Computed values

Crystal, Symmetry, System, Theory, Result
AuSe6Br2, P-1, -, rev-vdW-DF2, D_calc 5.79 g/cm^3; decomposition energy ΔEd (compound minus competing phases) 48 meV atom⁻¹; total density of states (TDOS) at EF 0.53 per eV per atom
calcium metagermanate perovskite, "Pnma, No. 62", -, HSE06 hybrid DFT, computed band gap 3.89 eV
LiPdH, I4122, -, r2SCAN meta-GGA, D_calc 5.94 g/cm^3; decomposition energy ΔEd (compound minus competing phases) 22 meV atom⁻¹; total density of states (TDOS) at EF 0.12 per eV per atom
orthorhombic LiNi₃O₄, "Cmmm, No. 65", -, derived from r2SCAN+U and from harmonic phonons (PBEsol), harmonic volumetric specific heat at 298 K calculated with PBEsol 3.88 MJ/(m³·K)
tetragonal La₂Cd, "I4/mcm, No. 140", -, "a learned potential, on a structure that the potential relaxed and DFT didn't", "MLIP-relaxed volume (no DFT relaxation) 31.64 Å³ per atom; ΔEf with both energy and relaxation from an ML potential instead of DFT -0.173 eV/atom; MLP-predicted formation energy with respect to competing phases for a structure relaxed by the MLP only, without DFT 58 meV atom⁻¹"
Na5Ir2HF12, P1, -, r2SCAN meta-GGA, highest Γ-point phonon frequency without LO–TO splitting 1377 cm^-1; frequency of the most intense IR-active mode 1377 cm^-1; strongest IR peak intensity normalized to the sum of all IR intensities 51 %; band strength A of the most intense infrared absorption 4487 km/mol per formula unit; volume-normalised total infrared band strength 34.67 km/mol per Å³
orthorhombic LaAgSb₂, "Imm2, No. 44", -, r2SCAN+rVV10, D_calc 7.70 g/cm^3; atomisation energy per atom 4.10 eV/atom; total density of states (TDOS) at EF 0.218 per eV per atom
cubic Pd₂ZrGa, "Fm3̄m, No. 225", -, r2SCAN meta-GGA, D_calc 9.39 g/cm^3; decomposition energy ΔEd (compound minus competing phases) 50 meV atom⁻¹; total density of states (TDOS) at EF 0.65 per eV per atom
monoclinic Na₄CuAuSb₂, "C2/m, No. 12", -, r2SCAN+rVV10, E_f -0.44 eV/atom
rhombohedral YAlBr₆, "R3, No. 146", -, r2SCAN+rVV10, computed band gap 3.98 eV
SrPd2Al2, I4/mmm, -, isotropic Eliashberg theory in PBEsol, Tc (isotropic Migdal–Eliashberg) 0.5 K
rhombohedral Sr₂IrAl, "R3m, No. 160", -, r2SCAN meta-GGA, D_calc 4.93 g/cm^3; decomposition energy ΔEd (compound minus competing phases) 25 meV atom⁻¹; atomisation energy per atom 4.07 eV/atom; total density of states (TDOS) at EF 0.61 per eV per atom
Rb2ThBr6, P21/c, -, HSE06 hybrid DFT, computed Eg (direct) 5.56 eV
rhombohedral NaSbP₂Se₆, "R3, No. 146", -, r2SCAN meta-GGA, computed Eg (direct) 1.84 eV
hexagonal Na₂Nb₃O₆, "P6̄2m, No. 189", -, "r2SCAN, for the best-conducting or the mean polarisation", energy of the first plasmon for the polarisation of highest conductivity or averaged over polarisations 0.96 eV
AgAl2, I4/mmm, "wavelength: 4000, thickness: 10", "PBEsol, from the optical spectrum", plasma frequency of the Drude term 9.83 eV
orthorhombic GeOS, "Cmc2₁, No. 36", -, r2SCAN+rVV10, cell volume per atom 18.9 Å³ per atom
orthorhombic Bi₂O₂(BO₃), "Cmc2₁, No. 36", -, r2SCAN meta-GGA, width of the hyperbolic energy window 0.46 eV; chroma 6; CIE L* 42; a* -6; CIELAB b* -2; minimum plasma frequency over polarization directions 1.18 eV
monoclinic GeBrCl, "Pm, No. 6", -, optB86b-vdW, cell volume per atom 27.9 Å³ per atom
rhombohedral NaPaO₃, "R3̄, No. 148", -, r2SCAN meta-GGA, D_calc 6.39 g/cm^3; decomposition energy ΔEd (compound minus competing phases) 81 meV atom⁻¹; atomisation energy per atom 6.43 eV/atom
orthorhombic KBaInAs₂, "Ima2, No. 46", -, HSE06 hybrid DFT, computed band gap 1.80 eV
orthorhombic K₂Na₃InO₄, "Pnnm, No. 58", -, r2SCAN meta-GGA, net spin moment 0.00 μB/atom
PdZn2, Pnma, "wavelength: 633, thickness: 10", r2SCAN meta-GGA, minimum plasma frequency over polarization directions 5.14 eV; intermediate-to-maximum principal plasma frequency ratio 0.70; R(633 nm) 73 %; localized surface plasmon resonance quality factor −ε1/ε2 at 633 nm 0.65; CIE L* 88; a* -3
Zr2Tc, I4/mmm, -, r2SCAN meta-GGA, cell volume per atom 19.8 Å³ per atom